According to r2SCAN, Li1 Mn3 Nb8 O16 [P3m1, No. 156] has a cell volume per atom of 12.3 Å³/atom.
According to r2SCAN, Co3 Ir1 Pd4 [P4mm, No. 99] has a bulk modulus of 204 GPa.
At the HSE06, as a correction to r2SCAN+rVV10 level, the (110) surface of LiCu2B3S6 [I-42d] (against: water) shows an IP (HSE06) of 5.90 eV and an electron affinity (EA) from the HSE06 hybrid functional of 3.10 eV.
At the r2SCAN level, H at an interstitial site in As4 Rh6 Y1 [P-6m2, No. 187] shows a binding energy E<sub>b</sub> of one inserted H atom of -0.70 eV, a V(host + one H atom) − V(host) of 7.1 Å^3 and a change in total magnetization of the cell upon insertion of one H atom of 0.00 Bohr magnetons.
At the r2SCAN level, Ge in dilute solid solution in FeSi (iron monosilicide) [Pm-3m, No. 221] shows an enthalpy of solution of Ge substituting for Si of 1.09 eV, a ΔH<sub>sol</sub>(Ge on Si site) at saturation of 1.09 eV and a change in supercell volume on replacing one silicon atom with germanium of 3.1 Å^3.
At the r2SCAN level, Ca2CrTc2O12 [Pbcn] shows a bulk modulus of 11 GPa.
At the r2SCAN level, Ca1 Sb3 Th1 Y1 [Imm2, No. 44] shows a density ρ of 6.29 g/cm3, an energy relative to the most stable decomposition products of 6 meV per atom, an E<sub>coh</sub> per atom of 4.57 eV per atom and an electronic density of states at the Fermi level N(E<sub>F</sub>) of 0.03 per eV per atom.
At the r2SCAN level, the (001) surface of Cu2VO4 [I41/amd] shows a surface energy of 0.57 J/m^2.